intermetallic NiCuAl3 (P3m1, trigonal) | a search for other structures (r2SCAN, from learned potentials' guesses) | energy of the lowest-lying other polymorph found by crystal structure prediction with respect to the given structure: -2 meV/atom